At the r²SCAN level, complex of one Lu atom on an Al site and one Al vacancy in cubic LuAl2 (#227) (remark: this method missed its lab check on diffusion in compounds) shows an effective formation energy at 300 °C and exact stoichiometry of 3.00 eV.
At the PBEsol level, complex of one Zr atom on an Si site and one Si vacancy in tetragonal Zr2Si (#140) (remark: the same calculation in r2SCAN missed its lab check on diffusion in compounds) shows an effective formation energy at 300 °C and exact stoichiometry of 4.91 eV.
According to RPBE, a Rh vacancy (VRh) in orthorhombic RhSi (#62) (remark: the same calculation in r2SCAN missed its lab check on diffusion in compounds) has an effective formation energy at 300 °C and exact stoichiometry of 1.96 eV.
According to RPBE, complex of one Al atom on an Pd site and one Pd vacancy in cubic AlPd (#198) (remark: the same calculation in r2SCAN missed its lab check on diffusion in compounds) has an effective formation energy at 300 °C and exact stoichiometry of 2.83 eV.
According to r²SCAN, a Si vacancy (VSi) in orthorhombic NiSi (#62) (remark: this method missed its lab check on diffusion in compounds) has an effective formation energy at 300 °C and exact stoichiometry of 1.39 eV.
At the PBEsol level, an extra Ca atom adsorbed on the terminating Ca/Si layer of CrB-type CaSi(001) (bulk-truncated surface) (remark: not checked against measurements; this ideal face wouldn't be stable in equilibrium) shows an E_form^eff (T = 300 °C, vs. bulk crystal at exact stoichiometry) of 0.47 eV.
At the PBEsol level, the Al vacancy on Zr-terminated P6/mmm Zr4Al3(10-10) (non-reconstructed surface, lowest-γ termination) (remark: not checked against measurements; its lowest form is Zr vacancy plus Zr on Al's site) shows an E_form^eff (T = 300 °C, vs. bulk crystal at exact stoichiometry) of 0.83 eV.
At the RPBE level, the Si self-interstitial (Si_i) in orthorhombic ZrSi2 (#63) (remark: not checked against measurements) shows an effective formation energy at 300 °C and exact stoichiometry of 2.82 eV.
At the RPBE level, a vacancy on the Si sublattice at the Si/V-terminated (11-20) facet of VSi2 (C40) (non-reconstructed surface, lowest-γ termination) (remark: not checked against measurements; its lowest form is V vacancy plus V on Si's site; uses lower magnetic states in which it wasn't relaxed; this ideal face wouldn't be stable in equilibrium) shows an E_form^eff (T = 300 °C, vs. bulk crystal at exact stoichiometry) of 1.19 eV.
At the PBEsol level, the Cu vacancy on Al/Cu-terminated D513 Cu2Al3(11-20) (ideal cut) (remark: not checked against measurements; this ideal face wouldn't be stable in equilibrium) shows an E_form^eff (T = 300 °C, vs. bulk crystal at exact stoichiometry) of 0.44 eV.
According to PBEsol, the titanium monovacancy on the mixed silicon–titanium termination of FeB-type TiSi(010) (bulk-truncated surface) (remark: not checked against measurements; this ideal face wouldn't be stable in equilibrium) has an E_form^eff (T = 300 °C, vs. bulk crystal at exact stoichiometry) of 0.55 eV.
At the RPBE level, the Hf vacancy on Hf/Si-terminated CuAl2-type Hf2Si(211) (ideal cut, lowest-energy termination) (remark: not checked against measurements; its lowest form is Si vacancy plus Si on Hf's site; this ideal face wouldn't be stable in equilibrium) shows an E_form^eff (T = 300 °C, vs. bulk crystal at exact stoichiometry) of 0.55 eV.
According to r²SCAN, a Zr vacancy (VZr) in cubic ZrAl3 (#221) (remark: this method missed its lab check on diffusion in compounds) has an effective formation energy at 300 °C and exact stoichiometry of 0.67 eV.
At the RPBE level, an adsorbed Sc atom on Si-terminated ScSi(110) (CrB type) (non-reconstructed surface, lowest-γ termination) (remark: not checked against measurements; uses lower magnetic states in which it wasn't relaxed; this ideal face wouldn't be stable in equilibrium) shows an E_form^eff (T = 300 °C, vs. bulk crystal at exact stoichiometry) of 0.02 eV.
At the RPBE level, a La vacancy (VLa) in cubic LaAl2 (#227) (remark: the same calculation in r2SCAN missed its lab check on diffusion in compounds) shows an effective formation energy at 300 °C and exact stoichiometry of 1.25 eV.
At the r²SCAN level, Nb_ads on Si-terminated C40-NbSi2(10-10) (most stable of the surface-atom displacements tried in the original surface cell) (remark: not checked against measurements; its lowest form is Nb on Si's site plus Si adatom; uses lower magnetic states in which it wasn't relaxed) shows an E_form^eff (T = 300 °C, vs. bulk crystal at exact stoichiometry) of 1.51 eV.